Calculated properties

YPtSn3 [Cmmm, #65] by r2SCAN => platinum electric field gradient (V_zz) 6.37 ×10²¹ V/m², platinum electric field gradient (EFG) asymmetry parameter 0.99
WPd2 [Immm, #71] by r2SCAN => smallest eigenvalue of the unscreened plasma frequency tensor 3.92 eV, lowest plasmon frequency 23.01 eV, width of the photon-energy range with hyperbolic dispersion 0.03 eV